Task: estimate the r2SCAN+U result for MgFeTi4O10 (magnesium iron titanium oxide) (Amm2).
Answer: absolute ratio of negative- to positive-Grüneisen mode contributions to thermal expansion at 300 K, calculated with r²SCAN+U 6 % and average linear thermal expansion coefficient at 300 K from r2SCAN+U in the full quasi-harmonic approximation 6.3 10⁻⁶/K